Simulation summary

When an F atom (in C4F5; bonded to C; F-C 1.31 Å; one of 4 alike) of reacted hexafluorobutadiene (split into C4F5 (on Si) and F (on Si)) on F/Si(100)-(2×1) (1 ML, one F per dimer atom) (coverage 0.85 per nm²) is calculated with r2SCAN+rVV10 (remark: other products may be lower), the height along the surface normal, measured from the adsorbate-free slab's topmost heavy atom is 2.3 Å. We ran r2SCAN+rVV10 on a C atom (bonded to O and 3 C; C-O 1.42 Å, C-C 1.53 Å) of intact adsorbed Hf(OtBu)4 on bare Mo(110) (coverage 0.65 per nm²) and found that its height along the surface normal, measured from the adsorbate-free slab's topmost heavy atom is 4.4 Å. We ran r2SCAN+rVV10 on an F atom (bonded to Si; F-Si 1.63 Å) of intact adsorbed SiF4 on ZrO₂(-111) (monoclinic, clean surface) (coverage 0.75 per nm²) (remark: at best metastable, as a reacted form is lower) and found that its height along the surface normal, measured from the adsorbate-free slab's topmost heavy atom is 1.4 Å. We ran r2SCAN+rVV10 on a C atom (in C6O6W; bonded to O and W; C-O 1.15 Å, C-W 2.02 Å) of reacted W(CO)6 (turned into C6H2NO6W (with NH2 from the slab, on Hf)) on aminated monoclinic HfO₂(001) with 3.8 × 10¹⁴ cm⁻² bridging NH₂ and 3.8 × 10¹⁴ cm⁻² bridging OH (coverage 0.95 per nm²) (remark: the surface is metastable, as it has a lower form; other products may be lower) and found that its height along the surface normal, measured from the adsorbate-free slab's topmost heavy atom is 4.0 Å. When an F atom (in F3S, which has no bond to the surface; bonded to S; F-S 1.53 Å) of reacted SF6 (split into F3S (with no bond to the surface), 2 × F (on In) and F (on P)) on bare, unpassivated (110) InP (coverage 0.68 per nm²) is calculated with r2SCAN+rVV10 (remark: other products may be lower), the height along the surface normal, measured from the adsorbate-free slab's topmost heavy atom is 2.7 Å. We ran r2SCAN+rVV10 on a C atom (in C4FeO4; bonded to O and Fe; C-O 1.15 Å, C-Fe 1.79 Å; one of 2 alike) of the adsorbed product of the step Fe(CO)5 → Fe(CO)4* + CO on hydroxyl-terminated α-Al₂O₃(0001) at a bridging OH coverage of 15.3 nm⁻² (coverage 0.73 per nm²) (remark: the product may have lower forms) and found that its height along the surface normal, measured from the adsorbate-free slab's topmost heavy atom is 2.4 Å. When an F atom (in C4F5; bonded to C; F-C 1.36 Å) of reacted octafluorocyclobutane (split into C4F5 (on N and Si) and 3 × F (on Si)) on adsorbate-free β-Si₃N₄(0001) (coverage 0.67 per nm²) is calculated with r2SCAN+rVV10 (remark: the surface is metastable, as it has a lower form; other products may be lower), the height along the surface normal, measured from the adsorbate-free slab's topmost heavy atom is 1.0 Å. We ran r2SCAN+rVV10 on a Cl atom (bonded to Al, and to Al of the surface; Cl-Al 2.39 Å, Cl-surface Al 2.24 Å) of intact adsorbed AlCl3 on AlN(0001), with three F for every four top Al atoms (coverage 1.00 per nm²) (remark: the slab has an unscreened polarization field; partly dissociated, with a bond stretched by over 18%; at best metastable, as a reacted form is lower; a bond of the surface opens) and found that its height along the surface normal, measured from the adsorbate-free slab's topmost heavy atom is 0.5 Å. We ran r2SCAN+rVV10 on a C atom (in C8H22N2Si; bonded to N and 3 C; C-N 1.48 Å, C-C 1.53 Å) of reacted SiH2(NHtBu)2 (turned into C8H23N2Si (with H from the slab, on Ru)) on Ru(0001) fully covered with fcc-site H (coverage 0.63 per nm²) (remark: other products may be lower) and found that its height along the surface normal, measured from the adsorbate-free slab's topmost heavy atom is 4.4 Å. We ran r2SCAN+rVV10 on a Cl atom (bonded to Ta; Cl-Ta 2.23 Å) of intact adsorbed TaCl5 on SiO₂(101) (α-cristobalite, 4.9 F nm⁻²) (coverage 0.61 per nm²) and found that its height along the surface normal, measured from the adsorbate-free slab's topmost heavy atom is 4.0 Å. We ran r2SCAN+rVV10 on an O atom (in O3Ru; bonded to Ru, and to Si of the surface; O-Ru 2.10 Å, O-surface Si 1.58 Å) of reacted RuO4 (split into O3Ru (on Co and Si) and O (on Co and Si)) on clean Si-Co-Si trilayer-terminated CoSi₂(111) (coverage 0.91 per nm²) (remark: other products may be lower) and found that its height along the surface normal, measured from the adsorbate-free slab's topmost heavy atom is 2.1 Å.